Formula, Case, Theory, Remark, Result
gaseous V(vinyl)Cl3, name: trichloro(vinyl)vanadium, PBE0-D3(BJ)//ωB97X-D3(BJ), not checked against measurements, vertical IP 8.86 eV; adiabatic IE with rearrangement upon ionization 8.44 eV; EA_vert 2.93 eV; electron affinity E(optimized neutral) − E(optimized anion) 3.37 eV; vertical electron detachment energy of the anion 3.79 eV
gaseous B(OEt)3, name: triethoxyborane (TEB), ωB97M-V//ωB97X-D3(BJ), not checked against measurements, vertical IP 10.18 eV; first adiabatic ionization energy 9.64 eV